Simulation summary

1. monoclinic TiGa4O8 (C2/m, No. 12), temp. 300 K: r²SCAN lattice contribution to the thermal conductivity parallel to a 5.0 W/m·K, b-direction phonon thermal conductivity kph 17 W/m·K, κL,c 6.5 W/m·K
2. MnPtS4 (C2/m), at 300 K: r2SCAN+rVV10 κ_lat 38 W/m·K, isotopically pure lattice thermal conductivity 39 W/m·K, phonon thermal conductivity κph in grains of size 100 nm 17 W/m·K, lattice contribution to the thermal diffusivity 20 mm²/s, heat capacity at constant volume (Cv) 1.94 MJ/(m³ K), heat-capacity-weighted anharmonic phonon linewidth as a percentage of frequency 0.32
3. rhombohedral GaAgTe2 (R3m, No. 160), temp. 300 K: r2SCAN+rVV10 (remark: metallic, and in good metals electrons carry most of the heat; the lattice part leaves out scattering by electrons, so may be too high) κ_lat 1.5 W/m·K, isotopically pure lattice thermal conductivity 1.5 W/m·K, phonon thermal conductivity κph in grains of size 100 nm 1.1 W/m·K, lattice contribution to the thermal diffusivity 1.2 mm²/s, heat capacity at constant volume (Cv) 1.31 MJ/(m³ K), heat-capacity-weighted anharmonic phonon linewidth as a percentage of frequency 5.1 [experiment: GaAgTe2 (chalcopyrite, I-42d): thermal conductivity = 1 W/(m K) (300 K)]
4. SrGa2SnO6 (R-3), at 300 K: r²SCAN lattice contribution to the thermal conductivity parallel to a 7.5 W/m·K, b-direction phonon thermal conductivity kph 7.5 W/m·K, κL,c 3.7 W/m·K
5. tetragonal MgCaK2Sb2 (P-4m2, No. 115), temp. 300 K: r2SCAN+rVV10 κ_lat 2.1 W/m·K, isotopically pure lattice thermal conductivity 2.1 W/m·K, phonon thermal conductivity κph in grains of size 100 nm 1.5 W/m·K, lattice contribution to the thermal diffusivity 1.8 mm²/s, heat capacity at constant volume (Cv) 1.15 MJ/(m³ K), heat-capacity-weighted anharmonic phonon linewidth as a percentage of frequency 2.3
6. trigonal GdLi3Sb2 (P-3m1, No. 164), temp. 600 K: r²SCAN lattice contribution to the thermal conductivity parallel to a 2.3 W/m·K, b-direction phonon thermal conductivity kph 2.3 W/m·K, κL,c 2.1 W/m·K
7. orthorhombic MgSr4Si2N6 (Fddd, No. 70), temp. 300 K: r²SCAN κ_lat 3.9 W/m·K, isotopically pure lattice thermal conductivity 4.0 W/m·K, phonon thermal conductivity κph in grains of size 100 nm 3.3 W/m·K, lattice contribution to the thermal diffusivity 1.9 mm²/s, heat capacity at constant volume (Cv) 2.02 MJ/(m³ K), heat-capacity-weighted anharmonic phonon linewidth as a percentage of frequency 1.8
8. monoclinic BiLaSe3 (P21/m, No. 11), temp. 600 K: r2SCAN+rVV10 κ_lat 0.75 W/m·K, isotopically pure lattice thermal conductivity 0.75 W/m·K, phonon thermal conductivity κph in grains of size 100 nm 0.66 W/m·K, lattice contribution to the thermal diffusivity 0.53 mm²/s, heat capacity at constant volume (Cv) 1.41 MJ/(m³ K), heat-capacity-weighted anharmonic phonon linewidth as a percentage of frequency 6.7
9. BaY2F8 (P4/mmm), at 300 K: r²SCAN κ_lat 4.5 W/m·K, isotopically pure lattice thermal conductivity 4.5 W/m·K, phonon thermal conductivity κph in grains of size 100 nm 3.3 W/m·K, lattice contribution to the thermal diffusivity 2.1 mm²/s, heat capacity at constant volume (Cv) 2.18 MJ/(m³ K), heat-capacity-weighted anharmonic phonon linewidth as a percentage of frequency 4.2 [experiment: BaY2F8 (monoclinic, C2/m): thermal conductivity = 3.5 W/(m K) (300 K)]
10. trigonal GaBaGeH (P3m1, No. 156), temp. 300 K: r²SCAN κ_lat 7.2 W/m·K, isotopically pure lattice thermal conductivity 7.5 W/m·K, phonon thermal conductivity κph in grains of size 100 nm 5.1 W/m·K, lattice contribution to the thermal diffusivity 4.8 mm²/s, heat capacity at constant volume (Cv) 1.51 MJ/(m³ K), heat-capacity-weighted anharmonic phonon linewidth as a percentage of frequency 0.83
11. tetragonal SnZn2SiP4 (I-4, No. 82), temp. 600 K: r²SCAN lattice contribution to the thermal conductivity parallel to a 13 W/m·K, b-direction phonon thermal conductivity kph 13 W/m·K, κL,c 12 W/m·K
12. tetragonal BeI2 (I41/acd, No. 142), temp. 600 K: r2SCAN+rVV10 κ_lat 0.45 W/m·K, isotopically pure lattice thermal conductivity 0.45 W/m·K, phonon thermal conductivity κph in grains of size 100 nm 0.41 W/m·K, lattice contribution to the thermal diffusivity 0.37 mm²/s, heat capacity at constant volume (Cv) 1.22 MJ/(m³ K), heat-capacity-weighted anharmonic phonon linewidth as a percentage of frequency 4.0
13. CmTeCl (P4/nmm), at 300 K: r2SCAN+rVV10 lattice contribution to the thermal conductivity parallel to a 3.9 W/m·K, b-direction phonon thermal conductivity kph 3.9 W/m·K, κL,c 2.5 W/m·K
14. tetragonal Mo5Ge3 (I4/mcm, No. 140), temp. 300 K: r²SCAN (remark: metallic, and in good metals electrons carry most of the heat; the lattice part leaves out scattering by electrons, so may be too high) κ_lat 8.0 W/m·K, isotopically pure lattice thermal conductivity 8.7 W/m·K, phonon thermal conductivity κph in grains of size 100 nm 5.6 W/m·K, lattice contribution to the thermal diffusivity 3.1 mm²/s, heat capacity at constant volume (Cv) 2.57 MJ/(m³ K), heat-capacity-weighted anharmonic phonon linewidth as a percentage of frequency 0.70
15. orthorhombic CuGd2RbSe4 (Cmcm, No. 63), temp. 300 K: r2SCAN+rVV10 lattice contribution to the thermal conductivity parallel to a 3.3 W/m·K, b-direction phonon thermal conductivity kph 1.7 W/m·K, κL,c 1.8 W/m·K
16. rhombohedral PtZnO3 (R-3, No. 148), temp. 300 K: r²SCAN κ_lat 13 W/m·K, isotopically pure lattice thermal conductivity 13 W/m·K, phonon thermal conductivity κph in grains of size 100 nm 7.3 W/m·K, lattice contribution to the thermal diffusivity 4.4 mm²/s, heat capacity at constant volume (Cv) 2.88 MJ/(m³ K), heat-capacity-weighted anharmonic phonon linewidth as a percentage of frequency 1.0